{"formula": "rhombohedral AgSbSe2", "sg": "R-3m, #166", "xc": "r2SCAN+D4", "incompressibility [GPa]": 67}
{"formula": "rhombohedral W2Re10C7", "sg": "R-3m, #166", "xc": "r2SCAN", "incompressibility [GPa]": 419}
{"formula": "orthorhombic TiTc2O6", "sg": "Pbcn, #60", "case": "no spin", "xc": "r2SCAN+U", "incompressibility [GPa]": 245}
{"formula": "rhombohedral LiSiBO4", "sg": "R3, #146", "xc": "r2SCAN", "incompressibility [GPa]": 134}
{"formula": "tetragonal Ac8Ru4O19", "sg": "P-4, #81", "xc": "r2SCAN", "incompressibility [GPa]": 110}
{"formula": "hexagonal CsCr2OsO6", "sg": "P63/mcm, #193", "xc": "r2SCAN+U", "incompressibility [GPa]": 55}
{"formula": "hexagonal TiV3B8", "sg": "P6/mmm, #191", "xc": "r2SCAN", "incompressibility [GPa]": 286}
{"formula": "tetragonal Zn6Mn2As2Te5", "sg": "P42/nmc, #137", "xc": "r2SCAN+rVV10", "incompressibility [GPa]": 56}
{"formula": "orthorhombic Pb2Fe2O5", "sg": "Pbcn, #60", "xc": "r2SCAN", "incompressibility [GPa]": 12}
{"formula": "Ag3HSe2O8", "sg": "P-1", "xc": "r2SCAN", "incompressibility [GPa]": 27}
{"formula": "spinel Y2MgS4", "xc": "r2SCAN", "incompressibility [GPa]": 67}
{"formula": "monoclinic SbAs", "sg": "C2/m, #12", "xc": "r2SCAN+rVV10", "incompressibility [GPa]": 27}
{"formula": "Ti5CrB9", "sg": "Cmcm", "xc": "r2SCAN", "incompressibility [GPa]": 246}
{"formula": "trigonal FeMoO3", "sg": "P-31c, #163", "xc": "r2SCAN+U", "incompressibility [GPa]": 196}
{"formula": "tetragonal ScCo2Sn", "sg": "I4/mmm, #139", "xc": "r2SCAN", "incompressibility [GPa]": 126}
{"formula": "NaLaRu4As4", "sg": "P4/mmm", "xc": "r2SCAN", "incompressibility [GPa]": 76}